{"compound": "chalcopyrite AgFeSe2", "method": "r2SCAN+rVV10", "density [g/cm³]": 5.66, "cohesive energy [eV/atom]": 3.66}
{"compound": "FeVO3", "space_group": "R-3, #148", "method": "r2SCAN+U", "largest atomic moment [μB]": 3.87, "magnetisation [T]": 0.69, "lead of parallel spins over the best other order [meV per magnetic atom]": -182, "measured": "FeVO3 (phase not stated): saturation moment per atom 0.03 μB (4.2 K, at 11 kG, weak net moment, vibrating coil magnetometer)"}